Task: estimate the HSE result for HgZn$_{3}$SeTe$_{3}$ (Pmm2) (strained +1.12% in shear between [100] and [010]).
Answer: lowest optical phonon at the zone centre (negative if imaginary) 30.79 cm⁻¹

Q: What does HSE give for the sodium calcium lanthanum bromide NaCaLaBr$_{6}$ (P3)?
A: The bulk modulus is 33 GPa.

Q: What does TASK give for Al$_{3}$AsSb$_{2}$ (Pmm2)?
A: The hole mass (harmonic mean over directions) is 0.306 m_e.

Task: estimate the r²SCAN result for RuScSr2O6 (Fm-3m) (remark: not the ground state).
Answer: energy of formation -2.76 eV per atom

Task: estimate the PET-OMat-S (machine-learned potential) result for the Nb-Cr-Mo compound Nb$_{2}$Cr$_{3}$Mo (R$\bar{3}$m) (-0.5% biaxial strain parallel to (0001)) (remark: without LO-TO splitting).
Answer: top optical phonon 379 cm⁻¹

Q: What does rev-vdW-DF2 give for the Ti-V-Rh compound TiV$_{2}$Rh$_{9}$ (P$\bar{3}$m1) (remark: doubtful: it includes the strain energy of another functional's geometry)?
A: The energy of formation is -0.48 eV per atom.

Q: What does r²SCAN give for In2Al2P3As (Pmm2) (remark: without LO-TO splitting)?
A: The top optical phonon is 422 cm⁻¹.

Task: estimate the LDA result for Zn$_{2}$Ge$_{2}$P$_{2}$SbAs (P1) (+2.4% biaxial strain parallel to (001)) (remark: doubtful: the gap is so narrow that the bands may be crossed or inverted).
Answer: theoretical smallest direct gap 0.071 eV

Task: estimate the PET-OMat-S+D3(BJ) (machine-learned potential) result for Sc$_{2}$S$_{2}$Se (R$\bar{3}$m).
Answer: energy of formation -1.88 eV per atom

Q: What does GGA-PBEsol give for LuSc2InN (P4/mmm)?
A: The lowest optical phonon at the zone centre (negative if imaginary) is 116.2 cm⁻¹, the resistivity from phonons at 300 K (in the basal plane) is 20.79 μΩ cm, the resistivity from phonons at 300 K (along c) is 20.33 μΩ cm, the electron-phonon coupling constant λ is 0.172 and the electrons' mean free path at 300 K is 10.45 nm.

Q: What does r²SCAN give for MgAu2ZnAl (P3m1)?
A: The lattice constant a is 4.462 Å, the lattice constant c is 5.216 Å, the density is 9.428 g/cm³ and the mean distance to the nearest neighbour is 2.555 Å.

Task: estimate the GGA-PBEsol result for the aluminum gallium oxide AlGa$_{3}$O$_{6}$ (Cm).
Answer: volume 10.3 Å³ per atom

Task: estimate the WC result for KClF$_{6}$ (R$\bar{3}$) (remark: doubtful).
Answer: mean electron mass 3.11 electron masses

Q: What does HSE give for the scandium hafnium oxide Sc$_{2}$HfO (P6$_{3}$/mmc)?
A: The energy of formation is -1.51 eV per atom.

Q: What does LDA (VWN) give for ScTiMn4 (F-43m)?
A: The net moment is 0.25 μB per atom.

Task: estimate the GGA-PBEsol result for the Hf-Co-Pd compound Hf$_{4}$CoPd (P4/mmm).
Answer: energy of formation -0.37 eV per atom

Task: estimate the PBEsol0 result for BaZrSb$_{2}$O$_{8}$ (P$\bar{3}$m1).
Answer: theoretical smallest direct gap 5.317 eV, shear modulus (Hill average) 26.18 GPa, Young's modulus (Hill average) 69.14 GPa, elastic constant C11 124.0 GPa, elastic constant C12 77.54 GPa and elastic constant C13 26.78 GPa

Task: estimate the HSE result for Pt3Ru3MoTa (P-6m2).
Answer: density of states within about 0.2 eV of the Fermi level 0.482 states/eV per atom

Q: What does HSE give for In$_{4}$BAs$_{5}$ (Imm2)?
A: The theoretical smallest direct gap is 0.364 eV and the hole mass (harmonic mean over directions) is 0.063 m_e.

Q: What does r²SCAN give for ZnCN2 (R-3m) (remark: doubtful)?
A: The hole mass (harmonic mean over directions) is 0.877 m_e.

Q: What does r²SCAN give for Mg2Zn4SeTe5 (P3m1)?
A: The theoretical smallest direct gap is 1.244 eV.

Task: estimate the r2SCAN+D3(BJ) result for SbN$_{2}$S$_{2}$ (C2/m).
Answer: volume 22.8 Å³ per atom

Task: estimate the DD-RSH-CAM result for the molybdenum nitride MoN$_{2}$ (P6$_{3}$/mmc) (-2.4% strain applied along the [11$\bar{2}$0] axis).
Answer: theoretical smallest direct gap 1.579 eV

Q: What does WC give for tetragonal NbHfO4 (I-4m2) (at 8 GPa)?
A: The theoretical band gap is 0.00 eV.

Q: What does DD-RSH-CAM+SOC give for the magnesium cadmium zinc sulfide Mg$_{2}$CdZn$_{2}$S$_{5}$ (R3m)?
A: The theoretical smallest direct gap is 3.734 eV.

Task: estimate the HSE result for CsIn5Bi2 (P3m1).
Answer: theoretical band gap 0.00 eV

Q: What does PET-OMat-S (machine-learned potential) give for the Hf-Pd-Cu-Ga compound HfPdCuGa$_{2}$ (I$\bar{4}$m2) (lattice fixed to that of HfPdCuSi$_{2}$)?
A: The lowest optical phonon at the zone centre (negative if imaginary) is 99.84 cm⁻¹.

Q: What does MACE-MPA-0 (machine-learned potential) give for AgAlTe2 (P42/m)?
A: The energy of formation is -0.35 eV per atom.

Task: estimate the HISS result for the Ti-Ru-Pt-Al compound TiRuPtAl (I$\bar{4}$m2).
Answer: density of states within about 0.4 eV of the Fermi level 0.193 states/eV per atom

Task: estimate the HSE03 result for the magnesium scandium oxide MgSc$_{2}$O (R3m).
Answer: density of states within about 0.2 eV of the Fermi level 0.596 states/eV per atom and mean Fermi velocity 3.327 10⁵ m/s

Task: estimate the rVV10 result for B$_{2}$ClBr$_{5}$ (Pm) (external pressure of 8 GPa) (remark: without LO-TO splitting).
Answer: top optical phonon 870 cm⁻¹

Q: What does r²SCAN give for the Ag-Cu-Al compound Ag$_{2}$CuAl$_{3}$ (P$\bar{3}$m1)?
A: The resistivity times mean free path, ρλ (along c) is 10.57 10⁻¹⁶ Ω m².